Computed values

## t-Hf0.5Zr0.5O2 (001) slab in vacuum (P42/nmc, 6 cation layers), indexed on a 3.6 × 3.6 × 5.2 Å cell, Hf and Zr in alternate planes, with 1 × (O replaced by NH) on each face per 26 Å² cell
HSE06 on r²SCAN+rVV10 geometries results
remark: this method missed its lab check; sensitive to the arrangement of H; the k-mesh can miss a band edge
ionisation energy I from bulk E_v (mean of top and bottom faces): 7.94 eV

## vacuum-separated HfO2 (100) slab containing 6 cation planes and constructed from the cubic structure (space group Fm-3m), bare, held to its symmetry
r²SCAN+rVV10 results
remark: not checked against measurements; keeps its phase only while its symmetry is held; the k-mesh can miss a band edge
ionization energy averaged over both surfaces: 6.88 eV
electron affinity referenced to the mean vacuum level of the two surfaces: 4.36 eV
calculated band gap (counting any surface states): 2.52 eV

## t-ZrO2 (110) slab in vacuum (P42/nmc, 6 cation layers), indexed on a 3.6 × 3.6 × 5.2 Å cell, bare
HSE06 on r²SCAN+rVV10 geometries results
remark: not checked against measurements; it may have no barrier to the lower form; only metastable; the k-mesh can miss a band edge
ionization energy averaged over both surfaces: 8.14 eV
electron affinity referenced to the mean vacuum level of the two surfaces: 3.44 eV
calculated band gap (counting any surface states): 4.71 eV